Calculated properties

barium strontium zirconium oxide (BaSrZr2O6) in Pmm2 / revTPSS (remark: doubtful: it includes the strain energy of another functional's geometry) / formation energy: -3.31 eV/atom
ZrTi3O8 in Pm / DFT-PBEsol (remark: doubtful: it includes the strain energy of another functional's geometry) / formation energy: -3.11 eV/atom
ordered Mg0.5Hg0.5Se in R3m / DFT (LDA) / formation energy: -0.70 eV/atom
rutile hafnium(IV) oxide / DFT-PBE / formation energy: -3.46 eV/atom [experiment: HfO2 (phase not stated): formation enthalpy -271 kcal/mol, or -3.92 eV/atom (298 K)]
TiNbCN in P4/mmm / DFT-PBEsol / formation energy: -1.24 eV/atom
intermetallic Li9Pb4 in P63/mmc / DFT-PBE / formation energy: -0.31 eV/atom
cubic perovskite TlNiF3 / DFT-PBE / formation energy: -1.71 eV/atom
hafnium zirconium titanium nitride (HfZr2TiN4) in Pmm2 / MACE-MPA-0 (machine-learned potential) / formation energy: -1.75 eV/atom